Simulation summary

Compound; Symmetry; Theory; Raman scattering efficiency of the strongest peak above 50 cm⁻¹ (HSE06) [10⁻⁹ per cm and steradian]; sum of HSE06 scattering efficiencies of all Raman peaks above 50 cm⁻¹ excluding longitudinal optical phonons [10⁻⁹ per cm and steradian]; Area of the dominant Raman line normalised to that of the whole spectrum, from the HSE06 hybrid functional [%]; Highest zone-centre vibrational wavenumber from HSE06, excluding the LO shift [cm⁻¹]
orthorhombic ZrSnO4 (zirconium tin oxide); Cmmm; HSE06; 101.9; 244.2; 42; 775